{"compound": "amorphous InGaZnO4 with 6.9 OH per nm²", "system": "band of the Ga-O stretch of O bonded to Ga and Si (mixed with the Si-O stretch of O bonded to Ga and Si; 2 modes per cell) at the reacting site after the step O-H* + O-SiH3* → (O)2SiH2* + H2 (earlier: SiH3(NiPr2) binds at O-H and loses NiPr2 as HNiPr2), 1.2 nm² cell", "method": "r2SCAN+rVV10", "remark": "such values missed their lab check in r2SCAN+rVV10; one small patch, and a learned potential made the glass; the product may have lower forms", "intensity-weighted average harmonic wavenumber [cm-1]": 553, "harmonic frequency of the deuterated isotopologue (D replacing H) [cm-1]": 520}
{"compound": "clean p(2×2)-reconstructed Ge(100) surface with asymmetric dimers", "system": "band of the symmetric N-C stretch of CH3 bonded to N (one mode per cell) at the reacting site after the step SiMe3(NMe2) → SiMe3* + NMe2*, cell covering 1.3 square nanometres", "method": "r2SCAN+rVV10", "remark": "the product may have lower forms", "ν̃_harm [cm-1]": 955, "harmonic frequency of the deuterated isotopologue (D replacing H) [cm-1]": 827}
{"compound": "SiO2 (amorphous, surface OH: 4.1 nm⁻²)", "system": "band of the antisymmetric C-H stretch of CH3 bonded to O (6 modes per cell) at the reacting site after the step O-H* + Si(nPr)(OMe)3 → O-Si(OMe)3* + C3H8, cell covering 1.5 square nanometres", "method": "rev-vdW-DF2", "remark": "such values missed their lab check in r2SCAN+rVV10; one small patch, and a learned potential made the glass; the product may have lower forms", "intensity-weighted average harmonic wavenumber [cm-1]": 3012}
{"compound": "clean Ir(111)", "system": "band of the bend of CH bonded to two C and Pt (the 3rd highest in wavenumber of 4 such; one mode per cell) at the reacting site after the step Pt(MeCp)Me3 → C9H15Pt* + H* (Pt(MeCp)Me3 dissociates at a C-H bond of the ring's methyl), cell covering 1.0 square nanometres", "method": "PBEsol", "remark": "such values missed their lab check in r2SCAN+rVV10; the product may have lower forms", "ν̃_harm [cm-1]": 844}